First-principles data

* Al substituting for Sn in free-standing monolayer 1T-SnSe₂: r²SCAN+rVV10 (remark: a carrier spreads over the cell; one charge is never the lowest in HSE06 (negative U); such values missed their lab check) E(+/0) - E_VBM 0.38 eV, E_CBM - E(+/0) 0.72 eV, vacuum-referenced (+1/0) charge transition level -5.95 eV, E(0/-) - E_VBM 0.33 eV, E_CBM - E(0/-) 0.77 eV, vacuum-referenced (0/-1) charge transition level -6.00 eV
* Si(OEt)4 adsorbed on 4H-SiC(0001), with one H on each top Si atom, coverage 0.64 per nm², intact: r²SCAN+rVV10 surface deformation energy 0.00 eV, adsorbate deformation energy 0.02 eV, interaction energy (E_int) of the distorted fragments, adsorbate and surface -0.56 eV, nonlocal correlation contribution to the adsorption energy (dispersion) -0.46 eV
* silicon dangling bond back-bonded to three nitrogen atoms near the interface of Si₃N₄ on polar Al₀.₂₅Ga₀.₇₅N faces, 1.0 Å into the amorphous Si3N4 from interface 2, the N face, (000-1), of Al0.25Ga0.75N against Si3N4, total charge 0, reaction: Si• + H2 → Si-H + H: r²SCAN+rVV10 (remark: one path at one site in one model; the products have a lower arrangement; not checked against measurements) reverse activation energy 0.14 eV, ΔE_rxn 0.43 eV
* non-crystalline HfO₂ layer over a non-crystalline Al₂O₃ underlayer, Hf atom (bonded to 1 H at 1.90 Å and 7 O at 2.00 to 2.73 Å; bonded to the added H; 1.1 Å into the amorphous HfO2 from the interface) at interstitial H (charge -1; 0.1 Å into the amorphous HfO2 from the interface) in a stack: r²SCAN ΔSCF on HSE06 geometries (remark: atoms' shifts narrowly missed their lab check; one small model of the interface; includes a wider rearrangement of the stack; the frozen core made Hf's shifts 21% too large in test molecules) defect-induced shift in the Hf 4f binding energy of the same atom -0.61 eV
* non-crystalline HfO₂ layer over a non-crystalline InGaZnO₄ underlayer, Zn atom (bonded to 4 O at 1.88 to 2.17 Å; at the interface) in a stack: r²SCAN ΔSCF on HSE06 geometries (remark: atoms' shifts narrowly missed their lab check; one small model of the interface) Zn 2p chemical shift from the average binding energy in the bulk-like region of the amorphous InGaZnO₄ -0.09 eV
* wurtzite AlN co-doped with Ca (16.7% of cation sites) and Sn (16.7% of cation sites), stress-free, one quasi-random Al32Ca8Sn8N48 cell: HSE06 ε_11^S (static, ⊥ c) 9.25, c-axis static dielectric constant, strain-clamped 11.01
* negative-ion formation pathway Si(OSiH₃) + e⁻ → SiH₃O⁻ + Si in the gas phase: B2GP-PLYP-D3(BJ)//ωB97X-D3(BJ) (remark: not checked against measurements) thermochemical onset at 0 K 2.06 eV
* wurtzite AlN co-doped with Mg (16.7% of cation sites) and Si (16.7% of cation sites), (0001) film at -1% biaxial strain, one quasi-random Al32Mg8Si8N48 cell, single domain: LDA (remark: not checked against measurements) elastic tensor component C11 383 GPa, elastic tensor component C12 151 GPa, elastic tensor component C13 112 GPa, elastic tensor component C33 364 GPa, elastic tensor component C44 103 GPa
* As⁻ formation from gaseous As(SiH₃) by electron attachment with loss of neutral SiH₃: r²SCAN-D4//ωB97X-D3(BJ) (remark: not checked against measurements) thermochemical onset at 0 K 1.59 eV
* (2×1)-reconstructed Si(100) surface with each dimer capped by one OH and one H and all OH on the same side of the row, gain peak (mostly the symmetric C-H stretch of CH3 bonded to N) in the infrared difference spectrum (after less before, reacting groups only, field normal to the surface, 20 cm-1 line width) of the step O-H* + Hf(NEtMe)4 → O-Hf(NEtMe)3* + HNEtMe, 1.2 nm² cell: r²SCAN+rVV10 (remark: not checked against measurements; this method's intensities are noisy on Si and Ge, and weak ones by twofold or more; the product may have lower forms) increase in I_IR per cell, reported as one line of the same peak amplitude 93 km/mol
* gas-phase dissociation GeMe2Cl2 → GeMeCl2 + CH3: PBE0-D3(BJ)//ωB97X-D3(BJ) (remark: not checked against measurements) bond strength (BDE, 0 K) 3.28 eV
* low-density amorphous InGaZnO₄ (4.75 g/cm³), O atom (bonded to 1 In, 1 Ga and 2 Zn; 2.60 Å from the defect) at an O vacancy holding two H (charge +2; as one H on metal and a hydroxyl; the missing O was bonded to 2 In, 1 Ga and 1 Zn; nearest metals Ga at 1.9 Å, In at 2.2 Å, In at 2.6 Å, Zn at 2.6 Å and Zn at 3.5 Å): r2SCAN (remark: not checked against measurements; a learned potential made the glass; without the cell's charged background, about 0.2 eV higher per unit of positive charge; with the core hole its sign may differ) O 1s binding energy shift without final-state effects, relative to the O average in the defect-free film 0.83 eV, O 1s binding energy shift in the initial-state approximation, relative to the same atom without the defect 0.53 eV